DFT (r2SCAN) predicts that an O atom (bonded to 3 In and 1 Zn at 2.09 to 2.48 Å) in a-In–Ga–Zn–O with cation ratio In:Ga:Zn = 4:1:1 (no defects, quench #5) (remark: such values missed their lab check; a learned potential made the glass) has a quadrupole coupling C_Q of ¹⁷O of -3.13 MHz and a field-gradient asymmetry η of 0.51.
r2SCAN+rVV10 predicts that a (0001) slab in vacuum with 6 cation layers cleaved from bulk wurtzite GaN (space group P6_3mc) (2×2 in-plane supercell, A = 35 Å², 1 OH⁻ added to the positive termination and an equal number of H⁺ to the negative one) (remark: not checked against measurements; unsure, as the film's gap is nearly or fully closed in r2SCAN+rVV10; only metastable; rough) has an energy of a triplet state above the singlet of -0.5 eV.
DFT (r2SCAN) gives K diffusing by the vacancy mechanism in W2C (space group P-31m) (substitutional on the W site, paired with V_W) (remark: this method missed its lab check) an activation energy of diffusion at a fixed vacancy concentration of 2.60 eV.
r2SCAN+rVV10 predicts that the etch step CH3Cl(g) → CH3 (on 3 Ta) + Cl (on 3 Ta) (CH3Cl breaking its C-Cl bond) on θ-TaN(0001) with Ta as the outermost layer, clean (cell area 0.89 nm²) (remark: the surface is metastable, as it has a lower form) has a Bader charge of the reacting Ta atom at the transition state of 0.97 e, a Bader charge of the reacting C atom at the transition state of -0.09 e and a Bader charge of the reacting Cl atom at the transition state of -0.60 e.
r2SCAN ΔSCF on r2SCAN+rVV10 geometries predicts that an Al atom (in C3H7AlO; bonded to O, and to 3 O of the surface) of the adsorbed product of the step O-H* + O-AlMe(OiPr)* → (O)2Al(OiPr)* + CH4 (earlier: AlMe2(OiPr) monomer binds at O-H and loses Me as CH4) on amorphous InGaZnO4 with a surface OH density of 6.9 nm⁻² (at a coverage of 0.86/nm²) (remark: its lab check passed, but had no case like this; one small patch, and a learned potential made the glass; the surface is metastable, as it has a lower form; its calibration, in a metal, may not carry over; the product may have lower forms) has a core-level Al 2p3/2 binding energy (from the vacuum level of the adsorbate-free surface, calibrated to one measured line) of 78.99 eV.
DFT (r2SCAN) predicts that a Si dangling bond with three C back bonds near the interface of SiO2 on 4H-SiC{0001} polar faces (0.8 Å into the 4H-SiC from interface 1, the Si face, (0001), of 4H-SiC against SiO2, total charge 0, reaction: among the atoms of Si-H + H2S, a step that breaks Si-H and S-H and forms Si-H, Si-S and O-H) (remark: one path at one site in one model; a more direct path may be much lower; not checked against measurements) has a forward barrier of 1.42 eV and a reverse barrier of 0.44 eV.
rev-vdW-DF2//r2SCAN+rVV10 gives the reaction MnBr2* → Mn vacancy + MnBr2(g) at a top Mn atom (originally bonded to 5 Cl) on (10-14) MnCl2 (cell area 1.58 nm²) (remark: not checked against measurements) a desorption energy of the etch product of 2.32 eV.
DFT (r2SCAN) predicts that Na diffusing by the vacancy mechanism in RhAl (space group Pm-3m) (substitutional on the Al site, paired with V_Al) (remark: this method missed its lab check; an upper bound) has an activation energy of diffusion at a fixed vacancy concentration of 2.34 eV.
B3LYP-D4/C-PCM predicts that the first intermediate in the aqueous cleavage of the Si-As bond of SiF3-AsH2 (a cluster model of arsenic-doped silicon) by water (3 further explicit waters, in pure water, associative path; at this point: adduct) has a Si-As distance (bond to the leaving group) of 2.373 Å, a Si-O distance (new bond) of 1.734 Å and an angle between the new bond and the bond to the leaving group of 127 degrees.
DFT-PBEsol gives the band of the O-H stretch of weakly hydrogen-bonded OH bonded to Hf and Si (one mode per cell) at the reacting site after the step O-HfCl3* + iPrOH → O-HfCl2(OiPr)* + HCl (earlier: HfCl4 binds at O-H and loses Cl as HCl) on α-cristobalite SiO2(101) with 4.9 single silanols per nm² (1.6 nm² cell) (remark: another conformer than in r2SCAN+rVV10; the product may have lower forms) a mean length of the stretching bonds of 0.996 Å.
r2SCAN ΔSCF on r2SCAN+rVV10 geometries predicts that a surface Zr atom (bonded to 6 O, and to O of the adsorbate; 1.5 Å below the adsorbate-free surface's top heavy atom; one of 2 alike) beside reacted 2,2,6,6-tetramethyl-3,5-heptanedione (enol) (split into C11H19O2 (on Zr) and H (on O)) on hydroxyl-covered monoclinic ZrO2(-111) with a bridging OH density of 4.5 × 10¹⁴ cm⁻² (at a coverage of 0.56/nm²) (remark: its lab check passed, but had no case like this; its calibration, in a metal, may not carry over; other products may be lower; less sure for a transition metal in a compound) has a core-level Zr 3d5/2 binding energy (from the vacuum level of the adsorbate-free surface, calibrated to one measured line) of 186.12 eV.
DD-r2SCAN gives the complex formed by Al-site Si and an Al monovacancy (Si_Al–V_Al) in B3 AlAs (global-minimum configuration found for each charge state) (remark: the spin is unsure; not checked against measurements) a relaxation volume (charge 0) of -11.7 Å³, a slope of the formation energy with tensile biaxial strain in the (001) plane (charge 0, minimum over orientations) of 20 meV/%, a slope of the formation energy with tensile biaxial strain in the (001) plane (charge 0, maximum over orientations) of 80 meV/%, a slope of the formation energy with tensile strain under uniaxial stress along [110] (charge 0, minimum over orientations) of -19 meV/% and a slope of the formation energy with tensile strain under uniaxial stress along [110] (charge 0, maximum over orientations) of 46 meV/%.
DFT (r2SCAN) gives a Ga atom (bonded to 4 O; 3.87 Å from the defect) at an O vacancy (charge +2; the missing O was bonded to 4 In; nearest metals In at 2.3 Å, In at 2.3 Å, In at 2.5 Å, In at 2.7 Å and Ga at 3.8 Å) in amorphous InGaO_x (In/Ga = 2/1) (remark: such values missed their lab check; a learned potential made the glass) a quadrupole coupling C_Q of ⁷¹Ga of -19.5 MHz and a field-gradient asymmetry η of 0.55.
harmonic transition-state theory on rev-vdW-DF2 predicts that the reaction CH3CH(CH3)OH* → CH3C(CH3)OH* + H* on Ru(0001) precovered with 1.3 PhEt per nm² (1.59 nm² cell, PhEt: ethylbenzene) (remark: this method missed its lab check on clean surfaces' barriers; may be too fast, as any rise to the separated fragments isn't counted) has a log10 of the forward rate constant in s⁻¹ (200 °C) of 5.7, a log10 of the forward rate constant in s⁻¹ (300 °C) of 6.8 and a log10 of the forward rate constant in s⁻¹ (400 °C) of 7.7.
HSE06 ΔSCF on r2SCAN+rVV10 geometries gives a Cl atom (bonded to W; accepting an H bond from O; one of 5 alike) of intact adsorbed WCl6 on amorphous HfO2 with a surface OH density of 6.7 nm⁻² (at a coverage of 0.84/nm²) (remark: its lab check passed, but had no case like this; one small patch, and a learned potential made the glass; at best metastable, as a reacted form is lower; a bond of the surface opens) a core-level Cl 2p3/2 binding energy (from the vacuum level of the adsorbate-free surface, calibrated to one measured line) of 202.70 eV.
r2SCAN+rVV10 predicts that a free-standing Hf0.5Zr0.5O2 slab (parent phase: monoclinic P21/c, orientation: (-111), cation layers: 6) (Hf and Zr in alternate planes, bare, doped with 1 N for O and 1 F for O per 44 Å² cell, dopants in the outermost cation layer) (remark: not checked against measurements; the k-mesh can miss a band edge) has an ionisation energy (face near the dopants) of 6.45 eV, an ionisation energy (far face) of 6.84 eV, an electron affinity (face near the dopants) of 2.51 eV, an electron affinity (far face) of 2.90 eV and a computed band gap (counting any surface states) of 3.94 eV.